Simulation summary

crystal  symmetry  case  functional  remark  energy relative to the ferromagnetic start [meV per Co atom]
cobalt metal (Co)  Fm-3m  antiferromagnetic order between adjacent (001) planes  GGA-PBEsol  doubtful  129.5
CoGeO3  C2/c  no spin  PBEsol+U  doubtful: it includes the strain energy of another functional's geometry  1508
Cs2CoSiO4  Cmc2_1  without spin polarization  PBE+U  doubtful: it includes the strain energy of another functional's geometry  3012
L10 CoPd  -  antiferromagnetic order between adjacent (110) planes  GGA-PBEsol  doubtful: it includes the strain energy of another functional's geometry  297.2
Ta-Nb-Co compound Ta3NbCo8  R3m  without spin polarization  GGA-PBE  doubtful: it includes the strain energy of another functional's geometry  1.23
Co-Ag compound CoAg  P-6m2  without spin polarization  revPBE  doubtful: it includes the strain energy of another functional's geometry  426.3
La2Co2O3Se2  I4/mmm  spins alternating (101) planes  GGA-PBE  doubtful: it includes the strain energy of another functional's geometry  43.82
L11 CoPt  -  without spin polarization  GGA-PBE  doubtful: it includes the strain energy of another functional's geometry  389.4
CaCoSi2O6  C2/c  no spin  r²SCAN  doubtful  1305
Co2Si  Fm-3m  no spin  GGA-PBE  -  2.11
C15 ZrCo2  Fd-3m  no spin  rSCAN  doubtful: it includes the strain energy of another functional's geometry  108.6
barium strontium cobalt oxide (Ba3SrCo4O12)  Pm  without spin polarization  r²SCAN  doubtful: it includes the strain energy of another functional's geometry  211.8
palladium cobalt silicide (Pd4Co2Si3)  Amm2  antiferromagnetic order between adjacent (010) planes  PW91  doubtful: it includes the strain energy of another functional's geometry  11.79
Ta-Nb-Co compound TaNb3Co8  P3m1  without spin polarization  LDA  doubtful: it includes the strain energy of another functional's geometry  -0.79
strontium cobalt oxide (Sr2Co2O5)  P4/mmm  without spin polarization  GGA-PBEsol  doubtful: it includes the strain energy of another functional's geometry  487.4
H4CoO2BrCl  Cm  without spin polarization  TPSS  -  1003